Computed values

theta-Al2O3, H_i, overall spin moment 1 μB when the defect charge is 0, 0 μB when it is -1 / HISS (remark: one charge is never the lowest (negative U)) / mass-weighted displacement ΔQ between the charge states (0/-1) 1.73 amu^½ Å / largest displacement of an atom between the charge states (0/-1) 0.38 Å
sigma-5 (310)[001] symmetric tilt grain boundary in fcc Cu with Br impurity, substitutional at the most open Cu site, one solute per 0.81 nm² / r²SCAN (remark: this method missed its lab check) / segregation energy from a substitutional site in bulk Cu (negative if bound) -1.22 eV
CHCHCHCHCH(a) → CHCHCHCHC(a) + H(a) on the Pt(111) facet / harmonic transition-state theory on r²SCAN+rVV10//rev-vdW-DF2 (remark: the same calculation in rev-vdW-DF2 missed its lab check on barriers) / log10 of the forward rate constant in s⁻¹ (200 °C) 9.8 / log10 of the forward rate constant in s⁻¹ (300 °C) 10.4 / log10 of the forward rate constant in s⁻¹ (400 °C) 10.9 / log10 of the backward rate constant in s⁻¹ (300 °C, per site at unit coverages) 6.8
reaction ScCp3(g) + 6 [AlH(CH3)2]2(g) → Al3Sc(s) + 3 AlCp(g) + 6 Al(CH3)3(g) + 3 H2(g) + 6 CH4(g) / CCSD(T) with measured sublimation enthalpies and rev-vdW-DF2's formation energy of the solid / reaction enthalpy at 298 K 4.20 eV
gaseous W(CO)5(py), name: pentacarbonyl(pyridine)tungsten / binary-encounter-Bethe (BEB) theory on G0W0 levels//ωB97X-D3(BJ) (remark: not checked against measurements) / total electron-impact ionization cross section at 8 eV 0.474 Å² / total electron-impact ionization cross section at 10 eV 1.86 Å² / total electron-impact ionization cross section at 12 eV 3.29 Å² / total electron-impact ionization cross section at 15 eV 5.89 Å² / total electron-impact ionization cross section at 20 eV 12.7 Å² / total electron-impact ionization cross section at 30 eV 23.3 Å²
ferroelectric orthorhombic HfO2, La_Hf–N_O pair, charge +1, at a 3-fold site of O, C1 symmetry, local vibrational mode: the only one, mainly a stretch of O-N / PBEsol at r²SCAN's lattice (remark: its lab check passed, but had no case like this) / harmonic wavenumber 1011 cm-1
halfway point between AbBcBbA BcCaCcB and AbBcBbA CaAbAaC stacking in a parallel bilayer of MoSi2N4, 1 GPa out-of-plane compression, bottom-to-top site notation, anions capitalized / LDA (remark: not checked against measurements) / energy (enthalpy) relative to AbBcBbA BcCaCcB stacking 14.04 meV per unit cell / interlayer spacing between the facing atomic planes 2.971 Å
perovskite SrZrO3 with 2 K for Sr and 1 O vacancy per 8 formula units, minimum-energy configuration among those sampled, fully optimized, Pm symmetry, a ≤ b ≤ c in pseudocubic notation, monodomain, clamped-cell response at 0 K / GGA-PBEsol (remark: not checked against measurements; the cell is polar, so this may be a frozen ferroelectric's response) / permittivity between fields of ±1 MV/cm (along a) 37.4 / polarization induced by 1 MV/cm (along a, in the stiffer sense) 3.12 μC/cm² / energy density stored at 1 MV/cm (along a, in the stiffer sense) 1.55 J/cm³ / polarization induced by 1 MV/cm (along a, in the softer sense) 3.32 μC/cm² / energy density stored at 1 MV/cm (along a, in the softer sense) 1.69 J/cm³
quartz (SiO2) (P3221), Mg_Si–K_i pair, charge 0, spin 1/2, about C1 symmetry, nucleus: K with 9 O at 2.43 to 3.07 Å and 1 Mg at 2.78 Å, part of the defect, 4.28 Å from the atom with the most spin / PBEsol on HSE06 geometries (remark: HSE06, which gave the structure, may spread the hole too far) / quadrupole coupling eQVzz/h of ³⁹K -2.82 MHz / net spin on the atom (in its Voronoi cell) 0.007 electrons
hydrogen loss from adsorbed cyclo[CCHCH2CH2CHCHCHCH] forming cyclo[CCHCH2CHCHCHCHCH]* and H* on Al/Cu-terminated θ-CuAl2(101) / harmonic transition-state theory on RPBE//rev-vdW-DF2 (remark: the barrier may be too low, as DFT didn't follow the whole path) / log10 of the forward rate constant in s⁻¹ (200 °C) -0.3 / log10 of the forward rate constant in s⁻¹ (300 °C) 2.1 / log10 of the forward rate constant in s⁻¹ (400 °C) 3.8 / log10 of the backward rate constant in s⁻¹ (300 °C, per site at unit coverages) 3.1
tetragonal TiSrO3, Re_Ti, charge +2, spin 1/2, about C1 symmetry, nucleus: Ti with 6 O at 1.89 to 2.01 Å, 3.95 Å from the atom with the most spin / DD-PBE0 on HSE06 geometries (remark: not checked against measurements; some of the distortion may be the host's own) / quadrupole coupling eQVzz/h of ⁴⁷Ti 9.32 MHz
reaction Co(EtCp)2(g) + 2 SiCl4(g) + 9 H2(g) → CoSi2(s) + 7 C2H4(g) + 8 HCl(g) / ωB97M-V with measured sublimation enthalpies and rev-vdW-DF2's formation energy of the solid (remark: this method missed its lab check) / reaction enthalpy at 298 K 6.17 eV
amorphous Ga2O3, Ga atom (bonded to 5 O; 3.37 Å from the defect) at an O vacancy (charge +2; the missing O was bonded to 2 Ga; nearest metals Ga at 2.5 Å, Ga at 2.9 Å, Ga at 3.2 Å, Ga at 3.4 Å and Ga at 3.6 Å) / LAK on r²SCAN geometries (remark: such values missed their lab check; a learned potential made the glass; includes a lasting rearrangement of the glass) / quadrupole coupling C_Q of ⁷¹Ga -20.8 MHz
bulk GaAs (F-43m) in which 3.12% of the gallium sites are occupied by calcium (impurity density 6.9×10²⁰ cm⁻³), without spin-orbit coupling, periodic arrangement of neutral dopant atoms, undoped bulk r2SCAN cell dimensions / HSE06 on r²SCAN geometries (remark: not checked against measurements) / energy of the conduction valley at L relative to the band edge (undoped host) 0.411 eV / change on doping in the energy of the conduction valley at L relative to the band edge 0.014 eV
α-AlF3(01-12) carrying one AlF3 adspecies, ligand transfer F* + TiCl4 → Cl* + TiFCl3, which hands Cl to the added Al atom (originally bonded to 5 F; already with 2 Cl in place of as many F), cell area 1.92 nm² / RPBE//r²SCAN+rVV10 (remark: not checked against measurements; other bonds change too; the product has a lower form) / reaction energy (from the separated reactants to the separated products) 0.60 eV / desorption energy of the gaseous product 0.45 eV
atomic H adsorbed on Ru(10-15) precovered with 1.8 dmpd per nm², 1.69 nm² cell, dmpd: 2,4-dimethylpentadienyl / r²SCAN+rVV10//rev-vdW-DF2 (remark: the same calculation in rev-vdW-DF2 missed its lab check on clean surfaces; the clean surface's cell may differ in width) / change in adsorption energy from the clean surface (positive if weaker) -0.02 eV
aqueous hydrolysis of the Si-O bond joining SiH(CH3)2 and OSiH3 in a silylated-oxide or low-k-film cluster model, with water as the only reagent, adduct-free direct route in pure H₂O, 3 explicit waters in addition to the reactants / r²SCAN-D4/SMD//B3LYP-D4 (remark: this method missed its lab check) / Gibbs energy barrier at 25 °C (largest rise from the reactants or any minimum reached first) 106.6 kJ/mol / log10 of the Eyring rate per bond in s⁻¹ (25 °C, in pure water) -5.9
antipolar orthorhombic (Pbca) Hf0.5Zr0.5O2 with Gd on 12.5% of the cation sites and F on 6.25% of the anion sites, stress-free, one quasi-random Hf14Zr14Gd4O60F4 cell / r²SCAN+rVV10 / volume per cation site 34.32 Å³
zinc-blende ZnS(110), with one H2S for each top Zn, a third of them split into SH and H, band of the S-H stretch of hydrogen-bonded SH2 bonded to Zn (the higher in wavenumber of 2 such; one mode per cell) at the reacting site before the step S-H* + HfCl4 → S-HfCl3* + HCl, 1.2 nm² cell / r²SCAN+rVV10 (remark: not checked against measurements) / infrared intensity (per cell, field normal to the surface) 37 km/mol
In-Ga-Zn oxide (amorphous, 5:1:6 metal atomic ratio), O atom (bonded to 2 Ga and 1 Zn; 3.28 Å from the defect) at interstitial H (charge -1; as H on metal; nearest metals In at 1.9 Å, In at 2.1 Å, Zn at 2.7 Å, Zn at 2.9 Å and In at 3.1 Å) / LAK on r²SCAN geometries (remark: such values missed their lab check; a learned potential made the glass; usually not the lowest form at this charge) / quadrupole coupling C_Q of ¹⁷O 4.98 MHz
tetragonal GeO2, Ni_Ge, overall spin moment 0 μB when the defect charge is 0, 1 μB when it is -1 / HISS (remark: this method missed its lab check) / transition level above valence band (0/-1) 1.39 eV / transition level below conduction band (0/-1) 3.65 eV
diamond-cubic Ge (Fd-3m), Ga on Ge's site next to interstitial Li, at the measured lattice, charge 0, atom: Ga with 4 Ge at 2.39 to 2.48 Å and 1 Li at 2.49 Å, part of the defect / HSE06 ΔSCF on r²SCAN geometries (remark: such values missed their lab check, which had only other elements; one k-point can split like atoms by about 0.3 eV) / core-level Ga 2p binding-energy shift (relative to Ga on Ge's site at charge -1) 0.42 eV
CH2CNCH2 on η2-CuAl(001) with mixed Al/Cu termination (cell axes ordered b < c < a) / rev-vdW-DF2 / net Bader charge on the adsorbate -1.91 e / work function change on adsorption (one adsorbate per 1.23 nm²) 0.04 eV / highest harmonic wavenumber of the adsorbate 3046 cm-1
Al(dmap)Cl2 adsorbed on Al-terminated Ni2Al3(10-11), dmap: 1-dimethylamino-2-propoxide / rev-vdW-DF2 / zero-point energy change on adsorption 0 eV / net Bader charge on the adsorbate -1.14 e / work function change on adsorption (one adsorbate per 1.93 nm²) -0.48 eV / highest harmonic wavenumber of the adsorbate 3069 cm-1
wurtzite InN (P63mc), Si_N / DD-RSH-CAM (remark: this charge state isn't settled) / displacement of the Si atom from the lattice site (charge +4) 2.50 Å
a Si dangling bond (backed by three N) with Sb in place of the Si near the interface of Si3N4 on the polar faces of Al0.25Ga0.75N, 5.1 Å into the amorphous Si3N4 from interface 2, the N face, (000-1), of Al0.25Ga0.75N against Si3N4 / HISS (remark: one site in one model; shallow levels aren't counted; its depth differs with its charge) / stable charge with the Fermi level at the VBM of Al0.25Ga0.75N 2 e / stable charge with the Fermi level at the CBM of Al0.25Ga0.75N -2 e
bare hexagonal La2O3(0001) surface, reacted MoF6 (split into F5MoO (with O from the slab, on La) and F (on La)), adsorbed at an areal density of 0.83/nm² / r²SCAN on r²SCAN+rVV10 geometries (remark: other products may be lower) / shift of the vacuum level by the adsorbate (relative to the adsorbate-free surface) 0.40 eV
Cl2 adsorbed on bare β-Si3N4(0001), coverage 0.67 per nm², reacted: split into 2 × Cl (on Si), 1 Cl-Cl bond opened / ωB97M-V//r²SCAN+rVV10 (remark: not checked against measurements; the surface is metastable, as it has a lower form; other products may be lower) / reactive adsorption energy from the gas (negative if exothermic) -3.48 eV
Mo (Im-3m), Ar randomly substituted for Mo, N_defects/N_sites = 3.0/100 / GGA-PBEsol / typical distance from Ar to the nearest Ar 5.27 Å / typical distance from Ar to the nearest Mo 2.68 Å / typical distance from Mo to the nearest Mo 2.67 Å
HfSSe-on-ZrS2 heterobilayer at a fractional upper-layer shift of 5/12 of the long unit-cell diagonal from the AbC CaB registry, HfSSe ordered S-Hf-Se bottom to top, upper-case anion and lower-case cation sites, lettered from below, strained to a common lattice, AbC AbC located at 1/3 / r²SCAN+rVV10 (remark: not checked against measurements) / energy relative to AbC AbC stacking 10.89 meV per unit cell / interlayer spacing between the facing atomic planes 3.081 Å / electrostatic potential step (vacuum above minus below) -21.5 mV
isolated TiO2(100) slab of 8 cation layers cleaved from bulk anatase (I41/amd), 2 by 1 cell, each surface having taken up 4 NH3 for every 72 Å² / PBEsol on r²SCAN+rVV10 geometries (remark: not checked against measurements) / surface energy (mean of both faces, relative to the crystal and free NH3 at 0 K) 0.06 J/m2 / energy change from the bare film (per NH3 taken up, negative if favorable) -0.706 eV
bare Al(111) surface, O atom (bonded to Ru) of intact adsorbed RuO4, adsorbed at an areal density of 0.91/nm² / r²SCAN on r²SCAN+rVV10 geometries (remark: at best metastable, as a reacted form is lower; a charge-transfer final state, so the main line may lie higher) / Bader charge of O (with the core hole, counting its charge) -0.51 e / adsorbate's gain of Bader electrons with the core hole (which overstates the charge transfer) 0.89